DFT results

a shorted capacitor of polar (Pca21) ZrO2 (111) between Ru(0001) electrodes, 10 cation planes thick, hcp Ru strained to fit the film, abrupt single-domain model, polarization counted from cubic fluorite, planes counted from the interface that the polarization points away from by r2SCAN+rVV10 (remark: not checked against measurements) → mean QTAIM charge of the cations in cation plane 1 2.58 e, mean QTAIM charge of the cations in cation plane 2 2.68 e, mean QTAIM charge of the cations in cation plane 3 2.68 e, mean QTAIM charge of the cations in cation plane 4 2.68 e, mean QTAIM charge of the cations in cation plane 5 2.68 e, mean QTAIM charge of the cations in cation plane 6 2.68 e
ferroelectric t-BaTiO3(001) (P4mm) between (001)-oriented platinum plates with no voltage across them, N = 17 cation planes, BaO-terminated, fcc Pt with the film's in-plane lattice constant, sharp-interface single-domain model, Pb on all terminal cation sites of the top interface, upward polarization, plane numbering starting at the bottom interface by r2SCAN+rVV10 (remark: not checked against measurements) → mean QTAIM charge of the cations in cation plane 1 1.50 e, mean QTAIM charge of the cations in cation plane 2 2.27 e, mean QTAIM charge of the cations in cation plane 3 1.56 e, mean QTAIM charge of the cations in cation plane 4 2.29 e, mean QTAIM charge of the cations in cation plane 5 1.56 e, mean QTAIM charge of the cations in cation plane 6 2.29 e